Calculated properties

Compound; Symmetry; System; Method; Remark; Result
amorphous indium-zinc oxide (1:2 In:Zn); -; "O atom (bonded to 1 In and 3 Zn; 3.07 Å from the defect) at an O vacancy holding two H (charge +2; as one H on metal and a hydroxyl; the missing O was bonded to 2 In and 2 Zn; nearest metals In at 2.1 Å, Zn at 2.1 Å, Zn at 2.4 Å, In at 2.8 Å and Zn at 3.0 Å)"; r²SCAN; "not checked against measurements; a learned potential made the glass; without the cell's charged background, about 0.2 eV higher per unit of positive charge; with the core hole its sign may differ"; "initial-state O 1s core-level shift (CLS) from the mean O binding energy in the defect-free film -0.17 eV; initial-state contribution to the O 1s binding energy shift, referenced to the same atom with no defect present 0.18 eV"
HfSiO4; I41/amd; Cu on Hf's site, charge -2, spin 1/2, about C2v symmetry, nucleus: Si with 4 O at 1.61 to 1.64 Å, 3.58 Å from the atom with the most spin, mean of 2 alike; HSE06; the isotropic part lacks core polarization; "²⁹Si isotropic hyperfine coupling constant -6.32 MHz; anisotropic HF interaction constant b for ²⁹Si (defined by A∥ = a + 2b) -0.94 MHz"
additional rhodium atom in an amorphous Si-rich SiN:H matrix with 13 atomic percent hydrogen; -; charge state +1, averaged over cells; r²SCAN; the glass is a bond-switching model; "net spin moment at the transition state of migration 0.0 μ_B; Rh nearest-neighbor distance at the top of the migration barrier 1.64 Å; strain energy of the glass at the transition state of migration 1.83 eV"
tetragonal SrTiO3; I4/mcm; Cr on Ti's site, charge 0, spin 1, about C1 symmetry, nucleus: Ti with 6 O at 1.87 to 2.06 Å, 3.86 Å from the atom with the most spin, mean of 2 alike; PBEsol on HSE06 geometries; "hardly checked against measurements for such a metal; some of the distortion may be the host's own"; "⁴⁷Ti isotropic hyperfine coupling constant 1.16 MHz; ⁴⁷Ti anisotropic hyperfine coupling b (A∥ = a + 2b) 0.06 MHz"
wet-etch cleavage of the Si-C bond of SiF₃-CH₂OH by HF in water (cluster stand-in for an as-deposited or plasma-exposed low-k film); -; 3 additional explicit water molecules, 1 M etchant, associative pathway, not the lowest path found; ωB97M-V/C-PCM//B3LYP-D4; this method missed its lab check; Gibbs energy of activation at 25 °C taken as the largest increase from the reactants or any preceding minimum 136.0 kJ mol⁻¹
tetragonal rutile SnO₂; -; substitutional Cd impurity at the Sn site, charge -1, spin 1/2, about C2h symmetry, nucleus: Cd with 6 O at 2.15 to 2.23 Å, part of the defect, 2.15 Å from the atom with the most spin; HSE06; the isotropic part lacks core polarization; "Fermi contact coupling constant of ¹¹¹Cd 437 MHz; axial hyperfine parameter b of ¹¹¹Cd (defined by A∥ = a + 2b) -65.6 MHz"
the reaction chd* → cyclo[CH2CHCHCHCHCH]* + H* on Rh(111) precovered with 7.9 CO per nm²; -; 1.01 nm² cell, chd: 1,3-cyclohexadiene; rev-vdW-DF2; "this method missed its lab check on clean surfaces' barriers; any barrier to entering the layer is left out"; transition-state level on the energy profile, with the gas-phase reactant as zero -1.53 eV
zinc-blende AlAs; F-43m; O on As's site next to interstitial H, charge +2, Cs symmetry, local vibrational mode: the highest of 7, mainly a stretch of O-H; r²SCAN; -; "mode frequency (harmonic) 3493 cm^-1; harmonic vibrational frequency (64-site supercell, single k-point) 3504 cm^-1; harmonic wavenumber with deuterium substituted for the hydrogen atom of the defect 2542 cm^-1; harmonic vibrational frequency with ¹⁸O substituted for ¹⁶O at the defect O atom 3482 cm^-1"
wurtzite-structure AlN containing 16.7 at.% magnesium and 16.7 at.% zirconium relative to total cations; -; uniform switching path through layered-hexagonal, (0001) film, ε_biax = 0%, one quasirandom Al₃₂Mg₈Zr₈N₄₈ cell; r²SCAN; "the same calculation in r2SCAN+rVV10 missed its lab check; real films switch at far lower fields"; "intrinsic switching field from the maximum slope of the energy path, forward 24.4 MV/cm; homogeneous-switching coercive field from the path's steepest slope, backward 23.9 MV/cm"
Mg_BV_N in an unsupported honeycomb BN monolayer (h-BN); -; -; dielectric-dependent range-separated hybrid r2SCAN; "the conduction band edge is a weakly bound state; such values missed their lab check"; "transition level ε(+/0) measured down from the CBM 6.71 eV; transition level ε(0/-) measured down from the CBM 2.00 eV"
indium impurity at the CSL Σ9 (114)[1-10] symmetric tilt boundary in fcc copper; -; 1 solute atom per 1.08 nm²; RPBE; only its sign in r2SCAN was checked against measurements; Rice-Wang strengthening energy per solute atom (positive = strengthening, negative = embrittling), solute left at its as-cleaved site -0.42 eV
amorphous InGaZnO4 (cooled at 3 K/ps); -; "In atom (neighbours O at 2.10, 2.13, 2.18, 2.23 and 2.39 Å; nearest metal In at 3.17 Å; 2.09 Å from the defect) at an O vacancy holding one H (charge 0; as H on metal; the missing O was bonded to 2 In and 1 Zn; nearest metals In at 1.9 Å, In at 2.1 Å, Zn at 2.1 Å, Ga at 3.3 Å and Zn at 3.4 Å)"; LAK on r2SCAN geometries; "not checked against measurements; a learned potential made the glass; it may ionize in a larger cell; the isotropic part lacks core polarization; this form is never the stable one in HSE06"; "¹¹⁵In isotropic hyperfine coupling constant 1487 MHz; ¹¹⁵In A-tensor principal value (smallest by absolute value) 1452 MHz; ¹¹⁵In hyperfine interaction along the principal axis of second-strongest coupling 1455 MHz; largest-magnitude principal value of the ¹¹⁵In hyperfine tensor 1553 MHz"
Ta(CH₃O)₅(NH) adsorbate on an ε-TaN(10-11) slab with N termination; -; -; rev-vdW-DF2; this method missed its lab check; formation energy relative to Ta(s), CH₄(g), H₂O(g), NH₃(g) and H₂(g) -3.27 eV
near-surface S out-diffusion in Ta(110); -; S areal density 1.6 nm⁻², from the energetically preferred site 2.15–4.3 Å below the surface to that in the top 2.15 Å; BEEF-vdW on rescaled rev-vdW-DF2 geometries; "not checked against measurements; the saddle leads to a state with a displaced host atom"; overall energy barrier without zero-point correction 1.58 eV
the reaction NiCl2* → NiCl* + Cl* on Al/Ni-terminated NiAl(110) precovered with 7.5 CH3 per nm²; -; 0.94 nm² cell; harmonic transition-state theory on RPBE//rev-vdW-DF2; "the layer has a lower arrangement that the search missed; the saddle has no imaginary mode on a rigid slab; the layer rearranges into a higher form than its reference, and a lower one may exist; the barrier may be too low, as DFT didn't follow the whole path"; common logarithm of the reaction probability per surface collision from the gas phase at 300 °C, layer blocking not included -3.7
a-InGaZnO (In:Ga:Zn = 1:2:1); -; "Zn atom (bonded to 4 O; 3.69 Å from the defect) at an O vacancy holding one H (charge +1; as H on metal; the missing O was bonded to 1 In, 1 Ga and 1 Zn; nearest metals Zn at 2.0 Å, Ga at 2.0 Å, In at 2.9 Å, Ga at 3.1 Å and Ga at 3.2 Å)"; r²SCAN; "such values missed their lab check; a learned potential made the glass"; "⁶⁷Zn NQCC (C_Q) 45.1 MHz; quadrupolar asymmetry parameter η_Q 0.50"
GaN; -; substitutional Fe impurity at the Ga site neighboring a substitutional In impurity at the Ga site, charge 0, spin 5/2, about Cs symmetry, nucleus: Ga with 4 N at 1.94 to 1.95 Å, 3.17 Å from the atom with the most spin, mean of 2 alike; PBEsol on HSE06 geometries; the isotropic part lacks core polarization; "A_iso(⁶⁹Ga) 9.74 MHz; ⁶⁹Ga anisotropic hyperfine parameter b (A∥ = a + 2b) 1.15 MHz"
α-cristobalite SiO2(101) with 4.9 single silanols per nm²; -; reaction O-H* + Sn(OMe)4 → O-Sn(OMe)3* + MeOH (first ligand exchange), 1.63 nm² cell; transition-state theory on HSE06-D3(BJ)//r2SCAN+rVV10; "r2SCAN+rVV10 missed its lab check on barriers; the products lie above the transition state"; "log10 surface reaction rate constant (s⁻¹, from the adsorbed state, 100 °C) 7.9; log10 surface reaction rate constant (s⁻¹, from the adsorbed state, 200 °C) 8.8; log10 surface reaction rate constant (s⁻¹, from the adsorbed state, 300 °C) 9.4; log10 surface reaction rate constant (s⁻¹, from the adsorbed state, 400 °C) 9.9"
alpha-Al₂O₃; -; Rh interstitial defect, charge +1, spin 1, about S6 symmetry, nucleus: Rh with 6 O at 2.15 Å and 2 Al at 2.24 Å, part of the defect and with the most spin; PBEsol on HSE06 geometries; -; net spin within the atom's Voronoi cell 1.405 electrons
fluorinated wurtzite-phase ZnO(10-10) in a rearranged configuration with surface fluorine, at an adsorbed HF loading of 4.5/nm²; -; removal of one surface atom as ZnF2(g), periodic surface cell, 1.34 nm² in area; HSE06//r2SCAN+rVV10; "not checked against measurements; a rebuilt layer, which a real surface needn't reach; an upper bound"; minimum removal energy over the sites sampled, any ligands coming from the surface 2.41 eV
V_O defect in amorphous In-Ga-Zn oxide, In/Ga/Zn = 5/1/6; -; sample #2, 162 atoms; HISS; "a learned potential made the glass; not checked against measurements; corrected for the glass's own relaxation"; long-range migration barrier from the lowest-energy site, charge state +2 1.46 eV
gas-phase dissociative electron attachment e⁻ + AlMe2(hmds) → AlMe(hmds)⁻ + CH3; -; hmds: bis(trimethylsilyl)amido; B2GP-PLYP-D3(BJ)//ωB97X-D3(BJ); not checked against measurements; thermochemical onset at 0 K 2.44 eV
Ga7AlAs8; F-43m; Y on Ga's site, an ordered alloy, on the 24g site with 4 As neighbours at a mean 2.46 Å; DD-RSH-CAM; -; "minimum Y–As interatomic distance in charge state 0 2.69 Å; off-center distance of the Y dopant, charge state 0 0.13 Å"
elementary step WCl₆* → WCl₅* + Cl* on tetragonal WSi₂(112) (Si termination) with CH₃ pre-adsorbed at 4.8 per nm²; -; slab area 1.24 × 10⁻¹⁴ cm² per cell; r2SCAN+rVV10//rev-vdW-DF2; "the same calculation in rev-vdW-DF2 missed its lab check on clean surfaces' barriers; includes a transfer of charge that depends on the cell, and is probably overstated; the barrier may be too high, as the path starts above the reactants' lowest state; the layer rearranges into a higher form than its reference, and a lower one may exist"; energy barrier for the surface reaction from the adsorbed initial state 0.64 eV